At the r2SCAN+rVV10 level, a (0 0 1) slab of orthorhombic TiVP in Pnma shows a surface energy of 2.82 J/m². According to G₀W₀@r2SCAN, tetragonal AgInSiSe4 in I-4 has a least direct gap by G0W0 from r2SCAN of 2.75 eV and an excess of the least direct gap over the band gap by G0W0 from r2SCAN of 0.21 eV. At the DFT-r2SCAN level, spinel LiTi2O4 in Fd-3m shows a density of 3.75 g/cm³, an energy above competing phases of -11 meV/atom, a cohesive energy of 6.29 eV/atom and a states at Fermi level of 0.28 per eV per atom. According to DFT-r2SCAN, tetragonal LiSbS in P4/nmm has a volume of 23.1 Å³ per atom. According to DFT-r2SCAN, orthorhombic Dy3Fe2Si3 in Cmcm has a volume of 18.7 Å³ per atom. At the DFT-r2SCAN level, a (0 1 0) slab of orthorhombic Na2MgCl4 in Pbam shows a surface energy of 0.28 J/m². According to the RPA on formation and cohesion (on r2SCAN's orbitals), cubic Ti6PdIn in Pm-3 has a cohesive energy by the RPA of 4.41 eV per atom. At the DFT-r2SCAN level, a (1 1 1) slab of orthorhombic Zr4Zn2O in Pbam shows a work function of 3.52 eV. At the r2SCAN+U level, a (1 1 2) slab of orthorhombic NiSO4 in Cmcm shows an ionization energy of 7.90 eV. According to r2SCAN+rVV10, In4AsP3 in Amm2 has a formation energy of -0.35 eV per atom. According to DD-r2SCANH, monoclinic C4H4N8 in P21/c has a calculated band gap of 5.84 eV. At the r2SCAN+U level, a (3 1 1) slab of murdochite-type Mg6MnO8 (remark: may be polar) shows a surface energy of 2.18 J/m². According to DFT-r2SCAN, the (010) surface of Rb3BAs2 in C2/c has a surface energy of 0.22 J/m². At the r2SCAN+rVV10 level, KMgCl3 in Pm-3m shows a formation energy of -2.27 eV per atom. At the the RPA on formation and cohesion (on r2SCAN's orbitals) level, tetragonal YTaGe in P4/nmm shows a cohesive energy by the RPA of 6.08 eV per atom and a formation energy by the RPA of -0.68 eV per atom. According to DFT-r2SCAN, rhombohedral Cr2Ir2C in R-3m has a largest atomic moment of 0.85 μB, a magnetisation of 0.00 T, a size of the spin polarisation at Fermi level of 0.00 % and a lead of parallel spins over the best other order of -17 meV per magnetic atom. According to PET-MAD, by classical dynamics, CrB-type NiB (temperature: 1600) has a mean linear thermal expansion from 300 K to 1600 K in dynamics under a universal potential of 16.3 10⁻⁶/K. According to r2SCANh, rhombohedral Ca3FeO6 in R-3 (remark: the magnetic order is undecided) has a largest atomic moment of 2.49 μB, a magnetisation of 0.36 T and a lead of parallel spins over the best other order of 21 meV per magnetic atom. At the DFT-r2SCAN level, a (1 1 1) slab of monoclinic V8MoCr2 in C2/m shows a work function of 4.08 eV. At the DFT-r2SCAN level, a (3 3 1) slab of Heusler Rh2MnSn in Fm-3m shows a surface energy of 1.71 J/m². At the DFT-r2SCAN level, monoclinic Ti8Nb in C2/m (remark: the magnetic order is undecided) shows a magnetic moment of 0.11 μB per atom. At the r2SCAN+U+rVV10 level, Cu2CoO4 in Fd-3m shows a volume of 10.0 Å³ per atom. According to DFT-r2SCAN, a (0 0 1) slab of monoclinic ScHfSi2 in P21/m has a surface energy of 1.52 J/m². In experiments on LaSe (Fm-3m), the band gap is 0 eV (NaCl type, a metal, no gap). At the DFT-r2SCAN level, B1 LaSe shows a calculated band gap of 0.00 eV.